First-principles data

YFe2O5 (Cmc21) | r2SCAN+U | formation energy -2.17 eV/atom
Na$_2$CaC$_2$O$_6$ (#81) | DFT-r2SCAN | formation energy -2.08 eV/atom
LiLa3Mg2Ag3As6 (P1) | DFT-r2SCAN | formation energy -0.98 eV/atom
PtZn$_6$O$_8$ (#225) | DFT-HSE06 | formation energy -1.25 eV/atom
HgNa$_4$Te$_2$ (#123) | DFT-r2SCAN | formation energy -0.92 eV/atom
NbAg$_3$O$_4$ (#15) | DFT-r2SCAN | formation energy -1.32 eV/atom
TiCu$_2$PbS$_4$ (#152) | DFT-HSE06 | formation energy -0.78 eV/atom
Au$_2$RuReNb$_2$ (#99) | DFT-r2SCAN | formation energy -0.15 eV/atom
Au$_3$Tb$_3$Sb$_4$ (#220) | DFT-r2SCAN | formation energy -0.95 eV/atom
BiAu$_3$Pt$_2$Pd$_4$ (#99) | r2SCAN+rVV10 | formation energy -0.11 eV/atom
MoP$_2$S (#2) | DFT-r2SCAN | formation energy -0.46 eV/atom
W$_3$Rh$_2$O$_{12}$ (#60) | r2SCAN+U | formation energy -1.76 eV/atom
Ga$_2$InTe$_3$ (#12) | r2SCAN+rVV10 | formation energy -0.39 eV/atom
GeO$_2$ (#87) | DFT-r2SCAN | formation energy -1.75 eV/atom [lab value: GeO2 (amorphous): formation enthalpy = -128.3 kcal/mol (298 K, glass)]
Mo$_5$N$_6$ (#193) | DFT-r2SCAN | formation energy -0.48 eV/atom
Sc$_2$MgO$_4$ (#227) | r2SCAN+rVV10 | formation energy -3.62 eV/atom
Sc$_2$Ca$_5$O$_8$ (#12) | DFT-r2SCAN | formation energy -3.40 eV/atom
Li$_2$Si$_4$O$_9$ (#37) | DFT-r2SCAN | formation energy -2.90 eV/atom
PbSr$_{32}$Ge$_7$N$_{32}$ (#5) | r2SCANh | formation energy -0.71 eV/atom
Al$_3$CoNbSc (#186) | DFT-r2SCAN | formation energy -0.44 eV/atom
Co$_2$UGe$_2$ (#139) | DFT-r2SCAN | formation energy -0.41 eV/atom
GaNiPr (#129) | DFT-r2SCAN | formation energy -0.55 eV/atom
Zr$_6$In$_4$C$_3$H$_2$ (#160) | DFT-r2SCAN | formation energy -0.74 eV/atom
MoV$_7$Mg$_{32}$O$_{40}$ (#83) | r2SCAN+U | formation energy -2.81 eV/atom